Simulation summary

compound, symmetry, system, method, remark, ω_max(Γ) [cm^-1]
Ba1 Cl6 Na2 Sn1, R3, -, DFT-HSE06, without LO-TO splitting, 213
Al1 Te1, R-3m, started as R-3m, r²SCAN+D3(BJ), without LO-TO splitting, 445